Calculated properties

intermetallic BaCo₂Ga₆Al₃ (P6/mmm)
functional: DFT (r2SCAN)
mean interband ε2 from 800 to 2500 nm: 17

calcium nickel copper phosphide CaNiCuP₂ (I4̄m2)
functional: DFT (r2SCAN)
mean interband ε2 from 800 to 2500 nm: 12

NbW2MoB4 (Amm2)
functional: DFT (r2SCAN)
mean interband ε2 from 800 to 2500 nm: 51

Cu2Zn7 (P-31m)
functional: DFT (r2SCAN)
mean interband ε2 from 800 to 2500 nm: 40

titanium manganese carbide TiMnC (P6̄2m)
functional: DFT (r2SCAN)
mean interband ε2 from 800 to 2500 nm: 23

platinum copper boride Pt₂CuB₂ (I4/mmm)
functional: DFT (r2SCAN)
mean interband ε2 from 800 to 2500 nm: 11

lanthanum platinum copper antimonide La₂Pt₄CuSb₃ (P4̄m2)
functional: DFT (r2SCAN)
mean interband ε2 from 800 to 2500 nm: 28

intermetallic TiNiPdZn (I4̄m2)
functional: DFT (r2SCAN)
mean interband ε2 from 800 to 2500 nm: 34

ytterbium tin germanide Yb₂SnGe₂ (P4/mbm)
functional: DFT (r2SCAN)
mean interband ε2 from 800 to 2500 nm: 41

intermetallic Ca₂Au₉Sn (R3̄m)
functional: DFT (r2SCAN)
mean interband ε2 from 800 to 2500 nm: 54

intermetallic Y₃Rh₂Sn₄ (C2/m)
functional: DFT (r2SCAN)
mean interband ε2 from 800 to 2500 nm: 28

hafnium nickel arsenide HfNiAs (Pnma)
functional: DFT (r2SCAN)
mean interband ε2 from 800 to 2500 nm: 27